Relaxed structures from a DFT study of an ordered monolayer of the carboxylic acid C13H26O2 (R-COOH → RCOO* + ½ H2, R = dodecyl) on bare Ta(110)

They can include metastable forms, forms that only their symmetry keeps from distorting, and reference structures, such as a clean host or a free molecule. Many lattices were held, and may come from another functional. Learned potentials proposed many of the starting structures, and made any amorphous part.

A slab (26 C, 50 H, 4 O and 20 Ta atoms), relaxed in rev-vdW-DF2 with the first 10 atoms held:
100
Lattice="6.6556 5.3786 0 -3.8032 2.6893 0 0 0 42" pbc="T T F"
Ta -1.902 1.345 1
Ta 0.951 1.345 1
Ta 0 4.034 1
Ta 2.852 4.034 1
Ta 1.902 6.723 1
Ta 0 0 3.329
Ta -0.951 2.689 3.329
Ta 1.902 2.689 3.329
Ta 0.951 5.379 3.329
Ta 3.803 5.379 3.329
Ta 0.942 1.349 5.649
Ta 1.895 6.711 5.589
Ta 4.736 6.733 5.619
Ta 0.009 4.031 5.676
Ta 2.862 4.011 5.671
Ta 3.776 5.312 7.947
Ta 6.614 5.35 7.9
Ta -1.023 2.68 7.952
Ta 1.033 5.4 7.984
Ta 1.878 2.614 8.06
O 0.252 1.614 9.279
O 3.534 3.726 9.423
O -2.405 2.368 9.546
O 1.301 4.105 9.618
C -2.281 3.757 9.804
C 2.548 4.717 9.796
H 2.433 6.384 11.118
C 2.707 5.319 11.183
H 4.863 5.638 11.24
C 1.566 1.425 11.27
H 1.336 2.5 11.316
H -0.103 4.258 11.541
H 0.705 0.901 11.739
H 1.95 4.836 11.831
C 4.066 5.201 11.873
H 4.312 4.136 12.023
C -0.975 3.854 12.082
H -0.806 2.77 12.208
H 3.826 7 13.04
C 4 5.922 13.222
H 2.479 2.928 13.263
C -1.13 4.541 13.441
H -0.536 0.759 13.653
H 3.101 5.566 13.765
H 1.759 1.468 13.938
H 0.969 4.785 13.924
C 5.204 5.76 14.149
C 0.043 4.418 14.41
H 5.382 4.687 14.352
H 0.228 3.356 14.658
H -1.865 2.196 15.244
H 3.397 3.585 15.419
C 4.985 6.507 15.465
C -0.21 5.218 15.689
H 4.057 6.129 15.939
H 0.409 1.407 16.022
H 2.658 2.165 16.16
H 1.854 5.541 16.26
C -0.529 1.031 16.477
C 0.918 5.165 16.718
H 6.315 5.348 16.73
H 1.118 4.114 17.001
H -1.03 2.876 17.486
H 4.198 4.342 17.679
C -0.83 1.82 17.753
C 0.598 5.982 17.97
H -1.772 1.441 18.196
H 1.217 2.159 18.382
H 3.457 2.919 18.413
H 2.636 6.346 18.605
C 0.271 1.772 18.812
C 1.693 5.956 19.036
H 0.474 0.72 19.092
H 1.903 4.907 19.325
H -0.297 3.625 19.773
H 4.919 5.123 19.99
C -0.088 2.576 20.062
C 1.328 6.765 20.281
H -1.037 2.187 20.481
H 1.93 2.965 20.746
H 4.183 3.683 20.699
H 3.342 7.169 20.967
C 0.983 2.558 21.153
H 1.204 1.512 21.44
C 2.4 6.747 21.37
H 2.631 5.699 21.642
H 0.341 4.394 22.095
H 5.552 5.873 22.347
C 0.58 3.356 22.394
C 5.797 4.831 22.625
H -0.358 2.937 22.804
H 4.862 4.398 23.029
H 2.594 3.802 23.107
H -2.651 2.588 23.344
C 1.652 3.369 23.484
C 3.068 7.515 23.712
H 1.874 2.349 23.837
H 3.302 6.487 24.036
H 1.336 3.965 24.356
H 6.553 5.394 24.6

A slab (26 C, 50 H, 4 O and 20 Ta atoms), relaxed in rev-vdW-DF2 with the first 10 atoms held:
100
Lattice="-6.6556 2.6893 0 -0.9508 -5.3786 0 0 0 42" pbc="T T F"
Ta -2.852 -4.034 1
Ta -6.656 -1.345 1
Ta -3.803 -1.345 1
Ta -0.951 -1.345 1
Ta -4.754 1.345 1
Ta -4.754 -2.689 3.329
Ta -1.902 -2.689 3.329
Ta -5.705 0 3.329
Ta -2.852 0 3.329
Ta 0 0 3.329
Ta -2.867 -4.05 5.607
Ta -3.789 -1.343 5.65
Ta -4.765 1.359 5.622
Ta -0.952 -1.359 5.708
Ta -6.648 -1.31 5.659
Ta -4.775 -2.678 7.889
Ta -2.797 -0.003 7.927
Ta -1.943 -2.787 7.95
Ta -5.74 0.113 8.024
Ta -7.561 -2.603 8.064
O -4.326 -0.924 9.176
O -2.196 -1.483 9.572
C -3.493 -2.006 9.697
O -6.247 0.397 10.119
O -6.513 2.622 10.162
C -6.481 1.474 10.752
H -5.034 -2.364 11.105
C -3.931 -2.285 11.115
H -2.728 0.952 11.346
H -2.231 -3.493 11.744
H -3.699 -1.363 11.691
C -3.333 -3.493 11.831
C -6.743 1.425 12.229
H -1.184 -1.16 12.345
H -6.676 -0.724 12.442
H -6.312 2.337 12.681
H -5.161 0.083 12.851
C -6.259 0.167 12.946
C -3.765 -3.451 13.302
H -4.869 -3.369 13.349
H -2.766 -0.193 13.739
H -3.385 -2.513 13.756
H -2.217 -4.717 14.132
C -2.368 0.751 14.164
C -6.657 0.189 14.421
H -1.104 -2.423 14.498
H -6.581 -1.947 14.786
H -6.263 1.113 14.891
H -5.08 -1.097 15.171
C -6.182 -1.015 15.233
C -2.821 0.879 15.619
H -3.923 0.98 15.655
H -3.371 -3.557 16.042
H -2.794 -1.235 16.083
H -1.284 -0.396 16.453
C -2.385 -0.292 16.498
C -6.611 -0.926 16.698
H -1.058 -3.524 16.75
H -6.57 -3.046 17.146
H -6.213 0.013 17.133
H -5.06 -2.203 17.512
C -6.162 -2.103 17.563
C -2.821 -0.151 17.956
H -3.923 -0.049 18.004
H -2.789 -2.263 18.434
H -2.414 0.794 18.368
H -1.276 -1.42 18.788
C -2.378 -1.316 18.84
C -6.596 -1.962 19.022
H -1.042 -4.548 19.069
H -6.189 -1.015 19.43
H -5.625 1.309 19.523
H -5.056 -3.233 19.859
C -6.156 -3.121 19.915
C -2.806 -1.163 20.299
H -3.908 -1.059 20.35
H -2.397 -0.214 20.7
H -2.775 -3.27 20.798
H -1.261 -2.426 21.141
C -2.363 -2.32 21.193
C -6.575 -2.946 21.375
H -0.069 -0.148 21.432
H -6.159 -1.992 21.758
H -5.615 0.338 21.92
H -4.079 1.162 22.2
C -5.175 1.288 22.283
C -2.79 -2.152 22.652
H -3.889 -2.043 22.699
H -2.377 -1.203 23.042
H -2.763 -4.266 23.188
H -1.247 -3.412 23.545
C -2.345 -3.309 23.544
C -5.553 1.492 23.751
H -6.649 1.617 23.831
H -6.063 -2.937 24.109
H -5.533 -0.612 24.327
H -2.67 -3.169 24.587
H -3.998 0.234 24.625
C -5.095 0.346 24.652
H -5.39 0.51 25.7

A slab (26 C, 50 H, 4 O and 20 Ta atoms), relaxed in rev-vdW-DF2 with the first 10 atoms held:
100
Lattice="6.6556 5.3786 0 -3.8032 2.6893 0 0 0 42" pbc="T T F"
Ta -1.902 1.345 1
Ta 0.951 1.345 1
Ta 0 4.034 1
Ta 2.852 4.034 1
Ta 1.902 6.723 1
Ta 0 0 3.329
Ta -0.951 2.689 3.329
Ta 1.902 2.689 3.329
Ta 0.951 5.379 3.329
Ta 3.803 5.379 3.329
Ta -0.004 4.012 5.604
Ta 2.84 4.025 5.633
Ta 1.882 6.732 5.635
Ta -1.925 1.362 5.668
Ta 0.952 1.354 5.67
Ta 0.92 5.338 7.882
Ta 3.659 5.363 7.949
Ta -0.932 2.742 7.954
Ta 6.576 5.376 7.963
Ta 1.929 2.644 8.067
O 3.499 3.651 9.433
O 0.458 1.814 9.458
O -2.369 2.398 9.467
O 5.125 5.23 9.481
C -2.149 3.753 9.774
C 1.135 6.538 9.785
H -0.495 3.813 11.052
H 2.677 6.627 11.133
C -1.585 3.918 11.169
C 1.596 6.412 11.219
H 2.036 2.261 11.512
H 1.636 4.258 11.474
H -2.04 1.885 11.719
H 4.973 4.594 11.759
C 1.42 5.165 12.068
C -2.037 2.875 12.207
H 0.381 5.092 12.421
H -3.072 3.074 12.545
H 3.403 5.169 12.919
H -0.049 2.682 12.994
C 2.358 5.24 13.275
C -1.071 2.822 13.393
H 2.272 6.244 13.737
H 2.104 3.177 13.871
H -1.057 3.796 13.92
H 5.28 6.114 13.879
C 2.109 4.179 14.341
C -1.348 1.709 14.406
H 1.099 4.316 14.77
H -2.352 1.843 14.852
H 0.704 1.512 15.049
H 4.152 4.042 15.029
C -0.291 1.653 15.512
C 3.146 4.204 15.462
H 3.174 5.215 15.914
H -0.245 2.634 16.023
H -0.965 4.849 16.095
H 6.094 4.951 16.053
C -0.517 0.558 16.556
C 2.892 3.167 16.553
H 1.897 3.343 17.005
H 5.148 6.077 17.029
H -2.252 3.064 17.161
H 1.146 5.685 17.192
C 0.564 0.526 17.637
C 0.152 5.852 17.649
H 0.62 1.519 18.126
H 4.005 4.167 18.114
H 3.146 6.526 18.22
H -0.147 3.801 18.266
C -0.09 4.804 18.733
C 3.197 7.522 18.704
H 2.721 2.285 19.194
H 6.013 4.985 19.179
H -1.389 1.962 19.31
H 1.972 4.626 19.359
C -2.375 2.127 19.783
C 0.981 4.796 19.822
H -2.316 3.129 20.252
H 1.037 5.801 20.284
H 4.007 5.45 20.407
H 0.693 2.746 20.451
C 0.743 3.752 20.912
C 4.055 6.455 20.87
H 3.066 6.617 21.338
H -0.249 3.921 21.371
H -0.536 0.916 21.48
H 2.802 3.588 21.536
C -1.521 1.086 21.952
C 1.814 3.759 22.002
H -1.468 2.095 22.399
H 1.866 4.769 22.45
H 1.531 1.706 22.694
H 4.864 4.411 22.652
C 1.581 2.728 23.105
C 4.913 5.435 23.059
H 0.631 2.916 23.633
H 3.967 5.621 23.594
H 5.728 5.462 23.8
H 2.391 2.75 23.852

A slab (26 C, 50 H, 4 O and 20 Ta atoms), relaxed in rev-vdW-DF2 with the first 10 atoms held:
100
Lattice="-6.6556 2.6893 0 -0.9508 -5.3786 0 0 0 42" pbc="T T F"
Ta -2.852 -4.034 1
Ta -6.656 -1.345 1
Ta -3.803 -1.345 1
Ta -0.951 -1.345 1
Ta -4.754 1.345 1
Ta -4.754 -2.689 3.329
Ta -1.902 -2.689 3.329
Ta -5.705 0 3.329
Ta -2.852 0 3.329
Ta 0 0 3.329
Ta -2.879 -4.056 5.606
Ta -6.635 -1.34 5.612
Ta -3.771 -1.302 5.683
Ta -0.929 -1.348 5.663
Ta -4.754 1.348 5.678
Ta -1.991 -2.743 7.87
Ta -7.506 -2.638 7.869
Ta -4.731 -2.593 8.027
Ta -5.734 -0.004 7.952
Ta -2.75 0.103 8.209
O -1.896 -1.469 9.525
O -6.221 1.404 9.538
C -0.666 -2.142 9.689
O -4.718 -2.648 10.106
O -3.335 0.536 10.269
H -1.284 -3.899 10.705
C -4.632 -3.734 10.794
C -0.631 -3.028 10.915
H -6.263 -0.75 10.999
H -2.103 -2 12.12
C -1.085 -2.414 12.244
C -4.981 -3.617 12.253
H -6.012 -3.212 12.277
H -0.433 -1.57 12.537
H -4.512 -0.312 12.637
H -4.349 -2.81 12.671
H -1.62 -4.387 12.914
C -3.939 0.505 13.112
H -2.891 0.156 13.162
C -1.069 -3.509 13.311
H -6.682 -1.167 13.455
H -5.529 1.116 14.445
H -2.71 -2.821 14.545
C -4.476 0.781 14.521
C -1.66 -3.147 14.67
H -4.873 -3.745 14.962
H -4.915 -1.279 15.029
H -1.12 -2.283 15.105
H -1.164 0.181 15.165
C -4.396 -0.408 15.478
C -1.599 -4.335 15.632
H -3.34 -0.714 15.601
H -7.199 -1.959 15.754
H -6.062 0.185 16.73
H -3.271 -3.782 16.89
C -5.003 -0.115 16.853
C -2.21 -4.074 17.006
H -4.492 0.76 17.3
H -5.413 -2.178 17.366
H -1.706 -3.206 17.477
H -1.658 -0.772 17.457
C -4.918 -1.296 17.821
C -1.162 0.096 17.936
H -3.857 -1.582 17.957
H -0.099 -0.193 18.052
H -6.608 -0.736 19.056
C -5.545 -1.018 19.188
H -2.842 0.611 19.2
C -1.777 0.331 19.315
H -5.054 -0.135 19.644
H -5.938 -3.085 19.697
H -2.237 -4.176 19.791
H -2.16 -1.75 19.761
C -5.449 -2.2 20.153
C -1.666 -0.881 20.239
H -4.386 -2.48 20.287
H -0.6 -1.163 20.347
H -7.139 -1.637 21.381
C -6.078 -1.921 21.518
H -3.338 -0.37 21.518
C -2.274 -0.655 21.624
H -5.586 -1.038 21.972
H -5.544 1.4 22.042
H -2.669 -2.733 22.057
H -1.776 0.21 22.106
C -5.991 -3.099 22.489
C -2.16 -1.876 22.538
H -4.932 -3.392 22.621
H -1.097 -2.167 22.624
H -1.01 -5.196 23.724
C -6.609 -2.805 23.857
C -2.747 -1.645 23.929
H -3.812 -1.367 23.87
H -6.101 -1.93 24.304
H -6.099 0.51 24.409
H -2.22 -0.828 24.451
H -2.669 -2.547 24.559
C -5.57 1.387 24.816
H -4.52 1.093 24.983
H -6.014 1.62 25.796

A slab (26 C, 50 H, 4 O and 20 Ta atoms), relaxed in rev-vdW-DF2 with the first 10 atoms held:
100
Lattice="6.6556 5.3786 0 -3.8032 2.6893 0 0 0 42" pbc="T T F"
Ta -1.902 1.345 1
Ta 0.951 1.345 1
Ta 0 4.034 1
Ta 2.852 4.034 1
Ta 1.902 6.723 1
Ta 0 0 3.329
Ta -0.951 2.689 3.329
Ta 1.902 2.689 3.329
Ta 0.951 5.379 3.329
Ta 3.803 5.379 3.329
Ta -1.885 1.339 5.599
Ta 0.949 1.336 5.629
Ta 1.893 6.7 5.619
Ta 2.834 4.037 5.674
Ta -0.001 4.059 5.668
Ta -0.972 2.656 7.919
Ta 3.783 5.373 7.918
Ta 2.836 8.049 7.904
Ta 1.824 2.615 7.988
Ta 0.929 5.448 8.058
O -2.402 3.568 9.341
O -0.839 1.229 9.483
O 3.279 2.758 9.648
O 2.54 4.984 9.579
C 0.403 1.889 9.723
C 3.631 4.096 9.834
C 0.491 2.424 11.125
H 1.493 6.558 11.143
H 1.285 3.181 11.183
C 4.319 4.384 11.153
H 4.529 5.466 11.194
H -0.46 2.971 11.261
H 0.081 0.474 12.02
C 0.67 1.384 12.24
H 3.329 2.862 12.337
H -2.076 3.758 12.277
C 3.524 3.95 12.389
H 2.539 4.454 12.397
C 0.254 1.963 13.594
H -0.845 2.098 13.6
H 0.682 2.98 13.702
C 4.263 4.272 13.688
H 1.471 6.507 13.656
H 4.422 5.367 13.761
H -3.52 2.782 14.696
C 0.668 1.126 14.804
H -2.032 3.73 14.828
C 3.531 3.777 14.934
H -0.412 5.369 14.861
H 2.512 4.212 14.961
C 0.178 1.721 16.123
H -0.929 1.763 16.116
H 0.519 2.774 16.193
C 4.256 4.109 16.237
H 1.485 6.395 16.195
H 4.363 5.208 16.327
H -3.495 2.599 17.305
C 0.648 0.963 17.364
H -2.049 3.616 17.374
H -0.336 5.152 17.399
C 3.555 3.565 17.481
H 2.516 3.952 17.517
H -0.956 1.613 18.663
C 0.151 1.584 18.669
H 0.481 2.642 18.717
H 1.513 6.234 18.735
C 4.274 3.922 18.78
H 4.353 5.024 18.862
C 0.634 0.851 19.921
H -3.5 2.483 19.877
H -2.064 3.513 19.927
C 3.594 3.37 20.032
H -0.266 4.955 19.963
H 2.545 3.729 20.07
H -0.971 1.507 21.215
C 0.136 1.481 21.221
H 0.464 2.54 21.261
C 4.312 3.763 21.321
H 1.56 6.101 21.273
H 4.365 4.868 21.387
H 3.148 7.765 22.435
C 0.619 0.756 22.477
H -2.079 3.426 22.487
H -0.186 4.797 22.531
C 3.659 3.213 22.588
H 2.606 3.556 22.639
H -0.995 1.421 23.75
C 0.11 1.388 23.773
H 0.444 2.443 23.815
H 1.641 5.982 23.798
C 4.391 3.628 23.864
H 4.428 4.732 23.916
C 0.576 0.652 25.028
H 3.087 7.671 25.021
C 3.755 3.073 25.136
H -2.128 3.332 25.098
H -0.055 4.66 25.126
H 2.709 3.409 25.237
H 0.187 1.124 25.944
H 0.495 6.086 26.036

A slab (26 C, 50 H, 4 O and 20 Ta atoms), relaxed in rev-vdW-DF2 with the first 10 atoms held:
100
Lattice="6.6556 5.3786 0 -3.8032 2.6893 0 0 0 42" pbc="T T F"
Ta -1.902 1.345 1
Ta 0.951 1.345 1
Ta 0 4.034 1
Ta 2.852 4.034 1
Ta 1.902 6.723 1
Ta 0 0 3.329
Ta -0.951 2.689 3.329
Ta 1.902 2.689 3.329
Ta 0.951 5.379 3.329
Ta 3.803 5.379 3.329
Ta 0.955 1.353 5.62
Ta -0.015 4.012 5.628
Ta 2.843 4.047 5.645
Ta 4.752 6.72 5.658
Ta 1.897 6.764 5.653
Ta 0.896 5.357 7.913
Ta 0.003 0.068 7.974
Ta -0.946 2.678 8.011
Ta 1.89 2.713 7.992
Ta 3.793 5.383 7.968
O 4.139 7.113 9.335
O -0.61 4.306 9.387
O 1.668 4.02 9.645
O 5.301 5.187 9.588
C -1.221 1.194 9.792
C 0.604 4.86 9.967
C -1.056 1.618 11.231
H -1.277 2.696 11.253
H 3.704 3.629 11.309
H 1.095 1.853 11.38
C 0.446 5.363 11.368
H 2.473 6.113 11.515
H 4.788 6.494 11.797
H -0.208 4.659 11.921
C 0.268 1.386 11.95
H -3.32 2.997 12.023
C 1.755 5.546 12.136
H 2.205 4.556 12.329
H -0.122 3.076 13.222
C 0.153 2.012 13.344
H 5.016 4.62 13.265
C 1.517 6.265 13.466
H 2.255 2.369 13.741
H -0.707 1.549 13.869
H 3.593 6.707 13.914
H 0.656 5.795 13.982
C 1.373 1.946 14.259
C 2.716 6.252 14.415
H -2.18 3.585 14.497
H 2.998 5.203 14.634
H 0.889 3.782 15.286
C 1.117 2.73 15.549
H 5.992 5.356 15.506
C 2.44 6.989 15.726
H 0.197 2.338 16.029
H 3.178 3.103 16.103
H 1.534 6.559 16.197
H -2.147 1.974 16.267
C 2.254 2.705 16.567
C 3.589 6.945 16.734
H -1.322 4.348 16.85
H 3.819 5.892 16.988
H 1.71 4.563 17.531
H 0.203 0.711 17.748
C 1.924 3.516 17.82
C 3.278 7.726 18.01
H 0.983 3.13 18.262
H 3.957 3.903 18.457
H 2.347 7.328 18.46
H -1.328 2.707 18.619
C 3.018 3.499 18.887
C -2.267 2.314 19.06
H -0.562 5.142 19.174
H 4.603 6.643 19.341
H 2.419 5.347 19.839
H 0.97 1.476 20.025
C 2.643 4.303 20.132
C -2.617 3.118 20.312
H 1.699 3.9 20.55
H -3.559 2.725 20.74
H 4.657 4.716 20.81
H -0.598 3.531 20.977
C 3.715 4.302 21.221
C -1.533 3.103 21.389
H 3.946 3.259 21.512
H -1.293 2.056 21.658
H 3.057 6.133 22.158
H 1.618 2.225 22.37
C 3.308 5.099 22.46
C -1.932 3.874 22.647
H 2.375 4.672 22.874
H -2.862 3.437 23.058
H 5.319 5.563 23.166
H 0.08 4.332 23.353
C 4.381 5.125 23.547
C -0.852 3.877 23.727
H 4.611 4.108 23.904
H -0.612 2.851 24.052
H 4.063 5.723 24.416
H -1.168 4.446 24.615

A slab (13 C, 25 H, 2 O and 12 Ta atoms), relaxed in rev-vdW-DF2 with the first 6 atoms held:
52
Lattice="4.754 2.6893 0 -3.8032 2.6893 0 0 0 42" pbc="T T F"
Ta -1.902 1.345 1
Ta 0.951 1.345 1
Ta 0 4.034 1
Ta 0 0 3.329
Ta -0.951 2.689 3.329
Ta 1.902 2.689 3.329
Ta 0.009 4.012 5.61
Ta 0.958 1.336 5.667
Ta 2.866 4.022 5.672
Ta 0.925 5.302 7.895
Ta 1.84 2.634 8.007
Ta -0.913 2.709 7.954
O 1.475 0.926 9.384
O -0.799 1.198 9.452
C 0.434 1.861 9.758
H 1.715 4.019 11.031
C 0.45 2.269 11.208
H -0.494 2.825 11.363
H 2.575 2.569 11.569
C 1.623 3.124 11.679
H 0.376 1.346 11.82
H -2.084 2.632 13.078
C 1.422 3.552 13.136
H 0.462 4.1 13.216
H -1.251 1.182 13.651
C -2.213 1.73 13.709
H 1.303 2.65 13.768
H -1.208 3.913 15.128
C -2.473 2.154 15.154
H -3.432 2.709 15.205
H -0.404 2.455 15.718
C -1.361 3.013 15.756
H 2.135 3.941 15.78
H 1.206 1.314 17.232
H 3.43 2.51 17.182
C -1.642 3.443 17.196
H -1.799 2.543 17.823
H 0.424 3.738 17.775
C -0.532 4.298 17.808
C 2.983 2.036 19.247
H -0.508 1.105 19.251
H 2.028 2.596 19.279
H 1.245 5.021 19.827
C 4.091 2.887 19.868
H -0.983 3.823 19.869
H 0.321 2.391 21.324
C 3.808 3.303 21.313
H 2.848 3.852 21.351
H 1.123 0.928 21.932
C 0.165 1.473 21.915
H 3.662 2.396 21.93
H -0.067 1.775 22.949

A slab (13 C, 25 H, 2 O and 12 Ta atoms), relaxed in rev-vdW-DF2 with the first 6 atoms held:
52
Lattice="4.754 2.6893 0 -3.8032 2.6893 0 0 0 42" pbc="T T F"
Ta -1.902 1.345 1
Ta 0.951 1.345 1
Ta 0 4.034 1
Ta 0 0 3.329
Ta -0.951 2.689 3.329
Ta 1.902 2.689 3.329
Ta -0.025 4.042 5.617
Ta 0.934 1.342 5.661
Ta -1.915 1.36 5.667
Ta 0.903 5.333 7.933
Ta 1.87 2.625 7.957
Ta -0.963 2.742 7.962
O 0.325 1.676 9.3
O -2.337 2.431 9.574
C 1.614 1.133 9.734
H 0.262 4.11 10.888
C 1.932 1.649 11.114
H 1.856 2.749 11.051
C -0.5 3.995 11.683
H 1.131 1.317 11.803
H -0.47 2.94 12.008
H 3.65 3.283 12.433
C 3.629 2.252 12.839
H 1.973 4.652 12.856
H 2.799 2.237 13.57
C 1.135 4.684 13.577
H 0.473 1.371 14.124
H 1.106 3.688 14.061
C 0.449 0.384 14.628
H -1.202 2.851 14.755
H -0.411 0.429 15.323
C -2.072 2.899 15.437
H 1.959 2.306 15.908
H -2.098 1.928 15.968
C 1.93 1.338 16.449
H 0.278 3.857 16.672
H 1.041 1.393 17.106
C -0.621 3.902 17.315
H 3.359 3.319 17.756
H -0.651 2.94 17.863
C 3.317 2.362 18.313
H -3.099 2.226 18.628
H 2.399 2.416 18.928
C 0.73 4.959 19.235
H -0.109 1.697 19.638
H 0.695 4.008 19.803
C -0.137 0.752 20.214
H -1.79 3.364 20.583
H -1.069 0.79 20.808
C 1.068 0.691 21.15
H 1.098 1.56 21.827
H -2.763 2.472 21.774

A slab (13 C, 25 H, 2 O and 12 Ta atoms), relaxed in rev-vdW-DF2 with the first 6 atoms held:
52
Lattice="4.754 2.6893 0 -3.8032 2.6893 0 0 0 42" pbc="T T F"
Ta -1.902 1.345 1
Ta 0.951 1.345 1
Ta 0 4.034 1
Ta 0 0 3.329
Ta -0.951 2.689 3.329
Ta 1.902 2.689 3.329
Ta 0.977 1.343 5.611
Ta -1.884 1.334 5.673
Ta 0.013 4.032 5.666
Ta 0.069 0.049 7.898
Ta 1.903 2.649 7.954
Ta -0.913 2.766 8.003
O 0.576 3.673 9.382
O 3.363 3.034 9.455
C -0.655 4.34 9.757
H -2.244 2.397 11.014
C -1.036 4.185 11.206
H 1.927 2.196 11.362
H -0.6 2.085 11.585
C -1.447 2.792 11.675
H -0.192 4.563 11.821
H 1.592 3.741 13.047
C -1.947 2.843 13.121
H 1.005 0.862 13.177
H 3.223 3.478 13.672
C 2.371 4.186 13.696
H -1.158 3.276 13.767
H 0.621 2.503 15.076
C 1.838 4.296 15.124
H 0.985 5.003 15.141
H 2.249 2.253 15.715
C 1.396 2.96 15.723
H -2.14 2.06 15.772
H -0.359 1.295 17.12
C 0.857 3.088 17.148
H 0.003 3.795 17.154
H 1.271 1.051 17.755
C 0.418 1.758 17.761
H 1.631 3.55 17.792
C -0.115 1.898 19.187
H -0.969 2.604 19.19
H 3.417 2.798 19.182
C -0.553 0.573 19.812
H 0.662 2.366 19.822
H -3.505 2.552 19.801
C 3.682 3.407 21.243
H -1.922 1.426 21.25
H 2.457 1.599 21.259
H -0.288 1.181 21.87
C 3.249 2.077 21.861
H 0.289 4.058 21.911
H 2.861 2.21 22.883

A slab (26 C, 50 H, 4 O and 28 Ta atoms), relaxed in rev-vdW-DF2 with the first 14 atoms held:
108
Lattice="-9.5081 2.6893 0 -0.9508 -5.3786 0 0 0 42" pbc="T T F"
Ta -2.852 -4.034 1
Ta -9.508 -1.345 1
Ta -6.656 -1.345 1
Ta -3.803 -1.345 1
Ta -0.951 -1.345 1
Ta -7.606 1.345 1
Ta -4.754 1.345 1
Ta -7.606 -2.689 3.329
Ta -4.754 -2.689 3.329
Ta -1.902 -2.689 3.329
Ta -8.557 0 3.329
Ta -5.705 0 3.329
Ta -2.852 0 3.329
Ta 0 0 3.329
Ta -2.84 -4.058 5.616
Ta -5.695 -4.009 5.596
Ta -7.617 1.334 5.605
Ta -3.796 -1.356 5.692
Ta -0.952 -1.359 5.684
Ta -9.505 -1.344 5.69
Ta -6.662 -1.335 5.667
Ta -7.704 -2.753 7.898
Ta -1.974 -2.778 7.949
Ta -5.611 0.084 7.909
Ta -4.898 -2.746 7.979
Ta -0.064 -0.096 7.995
Ta -8.419 0.011 8.022
Ta -2.784 0.063 7.955
O -0.466 -1.86 9.358
O -5.602 -1.404 9.464
O -2.693 -1.378 9.484
O -7.943 -1.46 9.565
C -1.417 -0.81 9.76
C -6.785 -0.684 9.767
H -5.166 1.312 10.583
H -0.855 -4.162 10.834
C -6.751 -0.049 11.139
C -1.332 -0.369 11.2
H -7.609 0.644 11.196
H -2.234 0.254 11.351
C -5.455 0.692 11.457
C -1.053 -4.938 11.601
H -9.661 -2.891 11.622
H -4.636 -0.039 11.59
H -1.451 -1.261 11.849
H -6.933 -0.844 11.887
H -4.896 -2.467 12.126
H -7.336 -3.047 12.497
H -9.24 -0.076 12.606
C -6.527 -3.783 12.679
H -2.123 -3.577 12.887
C -1.249 -4.255 12.959
C -5.235 -3.038 13.014
H -4.436 -3.773 13.23
C -9.539 -0.766 13.417
H -8.682 -1.453 13.562
H -5.897 1.004 13.558
H -1.511 -5.011 13.726
H -3.739 -0.779 13.749
H -6.191 -1.36 13.988
C -5.397 -2.1 14.21
H -8.188 1.462 14.291
H -1.094 -1.943 14.538
C -4.121 -1.362 14.611
C -9.764 0.04 14.696
H -3.334 -2.101 14.854
H -5.765 -2.681 15.078
C -8.522 0.82 15.13
H -7.692 0.11 15.318
H -3.618 -4.482 15.414
H -10.085 -0.635 15.514
H -5.122 0.303 15.564
C -4.333 -0.435 15.808
H -8.074 -2.31 15.957
H -9.549 2.413 16.171
C -3.074 0.306 16.259
C -8.736 1.688 16.37
H -2.291 -0.431 16.52
H -4.728 -1.027 16.657
C -8.431 -2.932 16.801
H -6.668 1.722 17.009
H -2.608 -2.813 17.099
H -5.064 -3.42 17.19
H -9.091 1.056 17.207
C -4.275 -4.152 17.454
H -7.024 -0.671 17.622
H -9.451 -1.314 17.811
C -3.034 -3.403 17.935
C -8.647 -2.044 18.027
H -2.253 -4.134 18.222
H -3.734 0.63 18.291
C -7.39 -1.291 18.464
H -6.583 -2.018 18.68
H -4.091 -1.743 18.823
H -1.616 -1.142 18.803
H -9.016 -2.662 18.869
C -3.315 -2.475 19.117
H -5.971 0.986 19.294
H -8.415 0.322 19.471
C -2.073 -1.737 19.612
C -7.607 -0.401 19.689
H -3.753 -3.066 19.944
H -1.31 -2.445 19.974
C -6.347 0.352 20.115
H -2.309 -1.048 20.44
H -5.54 -0.347 20.391
H -7.973 -1.022 20.528
H -6.536 1.005 20.982
